formula	space group	case	theory	remark	result
Ru2Al3	I4/mmm	Os2Al3-type structure, in shear on (110) along [1-10], other stresses relaxed	r²SCAN	-	minimum Al–Al distance at maximum stress among atoms that are neighbors in the unstrained crystal 2.68 angstrom; longest Al–Al bond length at peak stress (bonds as defined in the unstrained crystal) 3.41 angstrom; shortest interatomic distance d(Ru–Al) at the highest stress for pairs that were neighbours before straining 2.52 angstrom; largest separation of initially neighbouring ruthenium and aluminum atoms at the highest stress reached 2.79 angstrom; minimum Ru–Ru distance at maximum stress among atoms that are neighbors in the unstrained crystal 2.99 angstrom; longest Ru–Ru bond length at peak stress (bonds as defined in the unstrained crystal) 2.99 angstrom
PtAl2	Fm-3m, No. 225	fluorite structure, P = 8 GPa, (001)[110] shear, remaining stress components relaxed, shear stress and strain measured from the hydrostatically compressed reference	r²SCAN	past the first instability in r2SCAN	minimum Al–Al distance at maximum stress among atoms that are neighbors in the unstrained crystal 2.65 angstrom; longest Al–Al bond length at peak stress (bonds as defined in the unstrained crystal) 3.57 angstrom; shortest interatomic distance d(Pt–Al) at the highest stress for pairs that were neighbours before straining 2.47 angstrom; largest separation of initially neighbouring platinum and aluminum atoms at the highest stress reached 2.69 angstrom